At the CHGNet 0.3.0 (machine-learned potential) level, NiPd in P-3m1 (-0.5% uniaxial strain along [11-20]) shows a cell volume per atom of 13.3 Å³/atom.

According to LAK, monoclinic Nb5Pt3Si8 in Pm (remark: doubtful: it includes the strain energy of another functional's geometry) has a ΔHf of -0.41 eV atom⁻¹.